Calculated properties

| compound | space group | functional | result |
|---|---|---|---|
| tetragonal Sr2Au4InGa3 | P-4m2 | r2SCAN meta-GGA | ħω_p 5.11 eV; root mean square (RMS) electron velocity on the Fermi surface 7.47 ×10⁵ m/s; λ × ρ0 14.6 ×10⁻¹⁶ Ω m²; ωp,min 3.55 eV; ħω_p (max) 5.73 eV; ρλ product along the best axis 11.4 ×10⁻¹⁶ Ω m² |
| TaRu7 | P-6m2 | r2SCAN meta-GGA | C11 510 GPa; C12 215 GPa; C13 195 GPa; C33 591 GPa; C44 166 GPa |
| tetragonal Ca2IrPdN | P4/mmm | r2SCAN meta-GGA | ⟨V_Bader⟩(Ca) 13.0 Å³; ⟨V_Bader⟩(Ir) 25.1 Å³; ⟨V_Bader⟩(Pd) 30.3 Å³; ⟨V_Bader⟩(N) 11.6 Å³ |
| tetragonal Ni4GeVO8 | I-4m2 | r2SCAN meta-GGA | avg. spin mag. moment per Ni (own + induced) 1.91 Bohr magnetons; avg. spin mag. moment per V (own + induced) 0.82 Bohr magnetons |
| cubic Mg2RhIr | Fm-3m | r2SCAN meta-GGA | theoretical bandgap energy 0.00 eV |
| AgAu2F8 | C2 | r2SCAN meta-GGA | formation energy per atom -1.21 eV atom⁻¹ |
| monoclinic MgNi4O5(O2)2 | P2/c | HSE06 hybrid DFT | theoretical lowest direct bandgap 1.77 eV |
| orthorhombic Fe2Ni5Ga | Fmmm | r2SCAN meta-GGA | bulk modulus 197 GPa |